DFT results

Calculations on HfSnTe4 [P3m1] (1 + 1 superlattice) with SOGGA yield a cell volume per atom of 29.6 A^3/atom.